Computed values

[r2SCAN] Ac2ScN3 [C2/c, no. 15]: bulk modulus = 94 GPa
[r2SCAN] Ba3HfNb4O15 [P4bm, no. 100]: enthalpy of formation = -3.22 eV per atom
[r2SCAN] Hf2RuPdAs2 [I-42d], (102) surface: surface energy = 1.76 J m⁻²
[r2SCAN+rVV10] Li2ZnO2 [P6_3/mmc, no. 194]: atomic volume = 9.5 Å^3/atom
[r2SCAN] ordered GaAs0.25P0.75 (311) surface [P-43m, no. 215]: surface energy = 1.07 J m⁻²
[r2SCAN] ordered In1.75Ga0.25O3 [C2/c, no. 15]: atomic volume = 12.7 Å^3/atom
[r2SCAN] TaRu2 [Immm, no. 71]: density = 14.12 g/cm^3, E_hull (compound itself excluded from the hull) = 310 meV/atom, cohesive energy (E_coh) = 6.87 eV per atom, Fermi-level density of states = 1.29 per eV per atom
[r2SCAN] Pd9Ge2Te6 [Cm, no. 8]: enthalpy of formation = -0.37 eV per atom
[r2SCAN] Nb2Ni3Si [P4_332, no. 212]: net magnetization = 0.47 μ_B/atom
[r2SCAN+rVV10] Al6AsP5 [Cm]: shear elastic modulus = 50 GPa, modulus of elasticity in tension = 126 GPa
[HSEsol] Ba6Bi5AuCl30 [P-1, no. 2]: computed minimum vertical gap between the valence and conduction bands = 2.07 eV, computed Eg (with SOC) = 2.07 eV, density = 3.84 g/cm^3, E_hull (compound itself excluded from the hull) = 54 meV/atom
[r2SCAN+rVV10] CsGa3Te4 [Cmmm, no. 65]: Wulff-averaged surface energy = 0.27 J m⁻², area fraction of the dominant facet family in the Wulff shape = 54 %, flatness of the equilibrium crystal habit = 1.29, elongation of the equilibrium crystal habit = 1.85, equilibrium crystal shape (ECS) sphericity Ψ = 0.84, formation energy of a 5-nanometer particle = -0.514 eV per atom
[r2SCAN] Sr5GaO2 [Cmmm, no. 65]: maximum local magnetic moment = 0.18 μB, saturation magnetization = 0.00 T, magnitude of the spin polarisation P at the Fermi energy = 0.00 %, ferromagnetic stabilization energy relative to the lowest competing magnetic order = -89 meV per magnetic atom
[HSE06] (NH4)2C4O4 [C2/m]: computed minimum vertical gap between the valence and conduction bands = 4.50 eV
[r2SCAN] Pa4N5Te3 [I4/mmm, no. 139]: atomic volume = 20.2 Å^3/atom
[HSE06] CaLaAl3O7 [P2_1, no. 4]: computed band gap Eg = 6.02 eV
[r2SCAN] NiCuZnAl [F-43m]: shear elastic modulus = 57 GPa, modulus of elasticity in tension = 151 GPa
[r2SCAN] TbRu2P2 (001) surface [I4/mmm, no. 139]: workfunction = 2.51 eV
[r2SCAN] Mg5In2Ga4O8(PO4)4 [C2/m, no. 12]: bulk modulus = 137 GPa
[r2SCAN+rVV10] Rb2CaSnO4 [Pbcn]: density = 5.20 g/cm^3, E_hull (compound itself excluded from the hull) = 11 meV/atom, cohesive energy (E_coh) = 4.50 eV per atom
[r2SCAN] Hg4Zr8N7 [P-3m1]: density = 9.66 g/cm^3, cohesive energy (E_coh) = 5.71 eV per atom, Fermi-level density of states = 0.275 per eV per atom
[r2SCAN+rVV10] KNaNb2Te4 [P2_1/m, no. 11]: atomic volume = 26.6 Å^3/atom
[PBEsol] HfNb4C5 [I4/mmm, no. 139]: atomic volume = 11.2 Å^3/atom
[r2SCAN+rVV10] Ba2H2Te [I4/mmm, no. 139]: enthalpy of formation = -1.25 eV per atom
[r2SCAN] NaLi7V8B18F2 [P3m1, no. 156]: net magnetization = 0.00 μ_B/atom
[r2SCAN] Y2Te2Se [R-3m, no. 166]: shear elastic modulus = 13 GPa, modulus of elasticity in tension = 33 GPa
[r2SCAN] LiNb8O10 [Pmm2, no. 25]: enthalpy of formation = -2.34 eV per atom
[r2SCAN] magnesium metasilicate [Pmma, no. 51]: density = 3.01 g/cm^3, E_hull (compound itself excluded from the hull) = 107 meV/atom, cohesive energy (E_coh) = 5.94 eV per atom [experiment: MgSiO3 (enstatite, Pbca): density = 3.194 g/cm³ (X-ray density)]
[r2SCAN] Ti4N3 [I4_132, no. 214]: enthalpy of formation = -1.75 eV per atom
[r2SCAN] MgHgGe2P4 [I-4, no. 82]: ion-clamped dielectric constant (r²SCAN) = 10.71
[r2SCAN] Ni4GeAs [Pnma, no. 62]: net magnetization = 0.00 μ_B/atom
[r2SCAN] Ta3Co6Ga2Al [Immm]: average energy of a set of vacancies = 1.81 eV